DFT results

Crystal, Symmetry, Case, Theory, Remark, Result
an extra Rh atom in amorphous Hf2Si2O5N2, -, "charge 0, mean over cells", r²SCAN, a learned potential made the glass, q_Bader(Rh) at the starting point of migration 0.03 e; M_tot (initial state of migration) 1 μB; nearest-neighbor distance of Rh in the initial state of migration 2.12 Å; host strain energy at the start of the migration path 0.99 eV
Ta4N5, I4/m, Rh migration by the interstitial mechanism, r²SCAN, -, Bader charge on Rh in the most stable configuration 0.00 e; magnetic moment of Rh in the lowest-energy state 0 μB; ground-state relaxation volume 8.6 Å³; shortest Rh-N distance in the lowest-energy state 1.97 Å
hexagonal MoP, "P-6m2, No. 187", "Rh diffusing by the vacancy mechanism, substitutional on the Mo site, paired with V_Mo", r²SCAN, -, Bader charge on Rh in the most stable configuration -0.06 e; magnetic moment of Rh in the lowest-energy state 0 μB; ground-state relaxation volume -2.9 Å³; shortest Rh-P distance in the lowest-energy state 2.46 Å; shortest Rh-Mo distance in the lowest-energy state 3.15 Å
hexagonal TaSi₂, "P6₂22, No. 180", "Rh diffusing by the vacancy mechanism, substitutional on the Ta site, paired with V_Ta", r²SCAN, -, Bader charge on Rh in the most stable configuration -0.73 e; magnetic moment of Rh in the lowest-energy state 0 μB; ground-state relaxation volume -8.6 Å³; shortest Rh-Si distance in the lowest-energy state 2.53 Å; shortest Rh-Ta distance in the lowest-energy state 3.20 Å
trigonal V₂N, "P-31m, No. 162", Rh diffusing interstitially, r²SCAN, -, QTAIM (Bader) net atomic charge of Rh at the saddle point -0.80 e; magnetic moment of Rh at the transition state 0 μB; relaxation volume ΔV_rel at the transition state 15.6 Å³; closest Rh-V contact in the saddle-point configuration 2.09 Å; closest Rh-N contact in the saddle-point configuration 2.47 Å
cubic RuSi, "Pm-3m, No. 221", "Rh diffusing by the vacancy mechanism, substitutional on the Si site, paired with V_Si", r²SCAN, -, QTAIM (Bader) net atomic charge of Rh at the saddle point -0.28 e; magnetic moment of Rh at the transition state 0 μB; relaxation volume ΔV_rel at the transition state -0.2 Å³; closest Rh-Si contact in the saddle-point configuration 2.52 Å; closest Rh-Ru contact in the saddle-point configuration 2.55 Å
ZrC, Fm-3m, "Rh migration by the vacancy mechanism, on Zr's site, paired with a vacancy of Zr", r²SCAN, -, QTAIM (Bader) net atomic charge of Rh at the saddle point 0.03 e; magnetic moment of Rh at the transition state 0 μB; relaxation volume ΔV_rel at the transition state 3.4 Å³; closest Rh-C contact in the saddle-point configuration 1.99 Å
uncovered (111) face of rhodium, -, "surface Rh atom (bonded to 9 Rh, and to Cl of the adsorbate; level with the adsorbate-free surface's top heavy atom; one of 5 alike) beside reacted GaCl3 (split into ClGa (on Rh) and 2 × Cl (on Rh)), coverage 1.01 × 10¹⁴ cm⁻²", r2SCAN on r2SCAN+rVV10 geometries, other products may be lower, Bader atomic charge q(Rh) in the electronic ground state 0.07 e; Bader charge of Rh with the core hole (hole charge included) -0.05 e; initial-state Rh 3d5/2 CLS range over like atoms (max − min) 0.11 eV